crystal, space group, theory, bulk modulus [GPa]
mercury cadmium sulfide (HgCd3S4), "Amm2, no. 38", Stillinger-Weber (force field), 63
Fe5Pt2Pd2Ni intermetallic, "P4mm, no. 99", r²SCAN, 194
Mo4VGeSi2, "I4/mcm, no. 140", GGA-PBEsol, 240
Zr5TiZn6 intermetallic, "Cmmm, no. 65", GGA-PBEsol, 119
lanthanum zinc arsenide (LaZnAs2), "P4/nmm, no. 129", GGA-PBEsol, 73
Al2InNAs2, "P3m1, no. 156", GGA-PBEsol, 82
gadolinium gallium oxide (GdGa3O6), "C2/m, no. 12", SevenNet-0 (machine-learned potential), 120
CdMg3SeTe3, "Amm2, no. 38", r²SCAN, 41
barium nickel fluoride (Ba2NiF6), "P-3m1, no. 164", PET-OMat-S (machine-learned potential), 70
half-Heusler CoNbGe, -, r²SCAN, 197
cadmium mercury zinc sulfide (Cd2Hg2ZnS5), "I-4m2, no. 119", Stillinger-Weber (force field), 69
Mg3Y2Co2 intermetallic, "Cmmm, no. 65", GGA-PBEsol, 51